| Formula | Symmetry | System | Functional | Remark | Result |
|---|---|---|---|---|---|
| In8P7As | Pmmm | neutral Li interstitial, 32-atom cell | GGA-PBEsol | - | electronic DOS in a window of about ±0.4 eV centered on the Fermi energy 0.441 states/eV per atom |
| La2Ni2GeP | #38 | - | GGA-PBEsol | - | electronic DOS in a window of about ±0.4 eV centered on the Fermi energy 0.692 states/eV per atom |
| TiMn4Al | #216 | - | r²SCAN | - | electronic DOS in a window of about ±0.4 eV centered on the Fermi energy 1.144 states/eV per atom |
| Ag5Al3 | #8 | neutral V_Al defect (next to 8 Ag and 4 Al), 32 atoms/cell | r²SCAN | - | electronic DOS in a window of about ±0.4 eV centered on the Fermi energy 0.264 states/eV per atom |
| VSe | #194 | Rh_V defect, site fraction 1/18 | GGA-PBEsol | not the ground state | electronic DOS in a window of about ±0.4 eV centered on the Fermi energy 0.993 states/eV per atom; spin polarisation near the Fermi level 45.75 %; total magnetization of the cell 33.16 μB; maximum site-projected spin moment 1.895 μB |
| RhCo2Ag | #156 | Zn_Co defect (next to 9 Co and 3 Rh), site fraction 1/18 | GGA-PBEsol | - | electronic DOS in a window of about ±0.4 eV centered on the Fermi energy 0.964 states/eV per atom; spin polarisation near the Fermi level -31.73 %; total magnetization of the cell 33.06 μB; maximum site-projected spin moment 1.819 μB |
| Ta4CoSi | #97 | - | WC | - | electronic DOS in a window of about ±0.4 eV centered on the Fermi energy 0.839 states/eV per atom |
| Co2AgAl3 | #123 | neutral V_Al defect (8-fold site), 24 atoms/cell | GGA-PBEsol | - | electronic DOS in a window of about ±0.4 eV centered on the Fermi energy 0.422 states/eV per atom |
| Ga3AlP2Sb2 | #156 | neutral V_Sb defect (next to 3 Al and 1 Ga), 32 atoms/cell | GGA-PBEsol | - | electronic DOS in a window of about ±0.4 eV centered on the Fermi energy 0.157 states/eV per atom |
| AlB3P2As2 | P3m1 | neutral As vacancy (4-fold site), 32-atom cell | TASK | - | electronic DOS in a window of about ±0.4 eV centered on the Fermi energy 0.140 states/eV per atom |
| WMo2SnS8 | P3m1 | - | rVV10 | - | electronic DOS in a window of about ±0.4 eV centered on the Fermi energy 0.088 states/eV per atom |
| Ca2Au2AsSb | #156 | - | vdW-DF-cx | - | electronic DOS in a window of about ±0.4 eV centered on the Fermi energy 0.099 states/eV per atom |
| VAgGa | #129 | - | LDA | - | electronic DOS in a window of about ±0.4 eV centered on the Fermi energy 0.513 states/eV per atom |
| HfTi2Ni2Si3 | #6 | neutral Ni_Ti defect (9-fold site), 32 atoms/cell | HISS | - | electronic DOS in a window of about ±0.4 eV centered on the Fermi energy 0.481 states/eV per atom |
| Sc3Co8Sn | P3m1 | Ru substituting for Co (site 1 of 4), 1 in 24 | N12 | - | electronic DOS in a window of about ±0.4 eV centered on the Fermi energy 1.308 states/eV per atom; spin polarisation near the Fermi level -35.83 %; total magnetization of the cell 19.19 μB; maximum site-projected spin moment 1.029 μB |
| Sr2LuWO6 | C2/m | neutral Sr vacancy, 30-atom cell | GGA-PBEsol | - | electronic DOS in a window of about ±0.4 eV centered on the Fermi energy 0.243 states/eV per atom |